First-principles data

| Formula | Space group | Case | Method | Remark | Result |
|---|---|---|---|---|---|
| cubic Cs₂LiIrO₆ | Fm3̄m | - | TASK | - | conduction-band effective mass 1.11 m₀ |
| tetragonal carbon diselenide | P4₂/mnm | - | TM | - | calculated direct band gap 2.449 eV |
| MnInAsSe | R3m | - | r2SCAN | not the ground state | total magnetic moment per atom 1.25 μB/atom |
| BaCrO4 | I41/a | -1.5% uniaxial strain along [100], other dimensions held | r2SCAN | doubtful | direction-averaged hole mass mh (harmonic mean) 2.284 m₀ |